HSE06 hybrid DFT gives Mn2Cr(BO3)3 in C2/c a theoretical bandgap of 2.16 eV. r2SCAN meta-GGA predicts that Nb5C2 in C2/c has a theoretical bandgap of 0.00 eV. r2SCAN meta-GGA predicts that Ta2CS in P63/mmc has a theoretical bandgap of 0.00 eV. r²SCAN+rVV10 predicts that BaLu2Hf4S12 in Cmcm has a theoretical bandgap of 1.92 eV.